DFT results

With HSE06-D3(BJ)//r2SCAN+rVV10, we obtain for the reaction [C6H5N]H* + Mo(NMe2)4 → [C6H5N]Mo(NMe2)3* + HNMe2 (Mo(NMe2)4 = tetrakis(dimethylamido)molybdenum) at a full inhibitor layer of aniline (bound by aniline + OH* → C6H6N* + H2O; 4.5 per nm²), less one molecule per cell, on amorphous Al2O3 with 7.2 OH per 100 Å² of surface (lateral cell area: 1.11 nm²) (remark: not checked against measurements; an unconfirmed saddle; its electronic state is in doubt; one patch of a glass that a learned potential made; the slab has a lower form) an E_TS − E(separated reactants) of 1.82 eV and an activation barrier relative to the adsorbed state of 2.61 eV. With optB88-vdW//r2SCAN+rVV10, we obtain for the reaction [C4H9O3P]H* + MoF6 → [C4H9O3P]MoF5* + HF at a full inhibitor layer of butylphosphonic acid (bound by BuPO3H2 → PC4H10O3* + ½ H2; 5.6 per nm²) on bare (100) face of TiN (lateral cell area: 1.78 nm²) (remark: not checked against measurements; from a constrained structure, not a true saddle; its electronic state is in doubt) an E_TS − E(separated reactants) of 3.28 eV. With r2SCAN+rVV10, we obtain for the reaction Ru(tmm)(CO)3 → Ru(tmm)(CO)2* + CO (Ru(tmm)(CO)3 = tricarbonyl(trimethylenemethane)ruthenium) at a full inhibitor layer of trimethoxy(propyl)silane (bound by Si(nPr)(OMe)3 + H* → SiC5H13O2* + CH4O; 2.0 per nm²), less one molecule per cell, on amorphous TiO2 with 4.1 OH per nm² (1.46 nm² cell) (remark: not checked against measurements; an unconfirmed saddle; one patch of a glass that a learned potential made) an E_TS − E(separated reactants) of 1.25 eV, an activation barrier relative to the adsorbed state of 2.06 eV and a change in transition-state energy on inhibition, inhibited minus uninhibited, most favourable site on each surface of 0.27 eV. Calculations on the reaction Mo(CO)6 → Mo(CO)5* + CO at a full inhibitor layer of hexafluoroacetylacetone (enol) (bound by Hhfac + NH2* → C5HO2F6* + NH3; 1.7 per nm²), less one molecule per cell, on a-Si3N4 slab terminated by NH2 (4.3 nm⁻²) and NH (4.3 nm⁻²) (lateral cell area: 1.16 nm²) with HSE06-D3(BJ)//r2SCAN+rVV10 (remark: not checked against measurements; its edge-sharing tetrahedra may be unusually reactive; one patch of a glass that a learned potential made; the slab has a lower form) yield an E_TS − E(separated reactants) of 0.82 eV, an activation barrier relative to the adsorbed state of 1.55 eV, a change in transition-state energy on inhibition, inhibited minus uninhibited, most favourable site on each surface of 0.33 eV, an E(adsorbed products) − E(separated reactants) of 0.09 eV and a ΔE, separated reactants → separated products of 0.26 eV. Calculations on the reaction O-H* + Hf(MeCp)2Me(OMe) → O-Hf(MeCp)2Me* + MeOH (Hf(MeCp)2Me(OMe) = methoxo(methyl)bis(methylcyclopentadienyl)hafnium) at a full inhibitor layer of trimethoxy(propyl)silane (bound by Si(nPr)(OMe)3 + H* → SiC5H13O2* + CH4O; 2.5 per nm²), less one molecule per cell, on amorphous HfO2 with 6.7 OH per 100 Å² of surface (lateral cell area: 1.19 nm²) with ωB97M-V//r2SCAN+rVV10 (remark: not checked against measurements; from a constrained structure, not a true saddle; one patch of a glass that a learned potential made; the products lie above the transition state) yield an E_TS − E(separated reactants) of 0.31 eV and a change in transition-state energy on inhibition, inhibited minus uninhibited, most favourable site on each surface of 1.06 eV. Calculations on the reaction [C4H11O3Si]* + Ru(tmm)(CO)3 → [C4H11O3Si]Ru(tmm)(CO)2* + CO (Ru(tmm)(CO)3 = tricarbonyl(trimethylenemethane)ruthenium) at a full inhibitor layer of butyltrihydroxysilane (bound by Si(nBu)(OH)3 → SiC4H11O3* + H*; 2.8 per nm²) on methylated amorphous SiO2 (a model of SiOCH), with 2.8 Si-CH3 and 1.4 OH per nm² (1.45 nm² cell) with HSE06-D3(BJ)//r2SCAN+rVV10 (remark: not checked against measurements; an unconfirmed saddle; one patch of a glass that a learned potential made; the slab may have a lower form) yield an E_TS − E(separated reactants) of 1.35 eV and an activation barrier relative to the adsorbed state of 1.93 eV. With rev-vdW-DF2//r2SCAN+rVV10, we obtain for the reaction SiH2(NEt2)2 → SiH(NEt2)2* + H* (SiH2(NEt2)2 = bis(diethylamino)silane) at a full inhibitor layer of (dimethylamino)trimethylsilane (bound by SiMe3(NMe2) → SiC5H14N* + ½ H2; 2.0 per nm²), less one molecule per cell, on bare (110) face of molybdenum (lateral cell area: 1.54 nm²) (remark: not checked against measurements) an E_TS − E(separated reactants) of -2.94 eV, an activation barrier relative to the adsorbed state of 0.11 eV and an E(adsorbed products) − E(separated reactants) of -3.28 eV. Calculations on the reaction HfCp(NMe2)3 → Hf(C5H5)(NMe2)2* + NMe2* (HfCp(NMe2)3 = (cyclopentadienyl)tris(dimethylamido)hafnium) at a full inhibitor layer of HCOOH (bound by HCOOH → CHO2* + ½ H2; 7.6 per nm²), less one molecule per cell, on bare Ru(0001) (1.57 nm² cell) with optB88-vdW//r2SCAN+rVV10 (remark: not checked against measurements; an unconfirmed saddle; the inhibitors move aside, over an unknown barrier) yield an E_TS − E(separated reactants) of 0.99 eV, an activation barrier relative to the adsorbed state of 2.19 eV and a change in transition-state energy on inhibition, inhibited minus uninhibited, most favourable site on each surface of 2.69 eV.